C2Cl4N3As [#63], on the lattice of C2Cl4N3P by optB88-vdW → calculated minimum direct energy gap 2.892 eV